With HSEsol, we obtain for LiCaCoH6(110) (F-43m) (9.4 Å film) a theoretical band gap E_g of 4.2 eV.
With DFT-LDA, we obtain for YAgS2(100) (P2/m) (6.5 Å film) an electron affinity of 3.5 eV.
Calculations on HfRhGe(10-10) (P-62m) (17.0 Å film) with GGA-PBEsol yield a γ_surf of 2.5 J/m².
With WC, we obtain for the (110) surface of NbMo (Pm-3m) (11.3 Å film) a theoretical band gap E_g of 0.0 eV.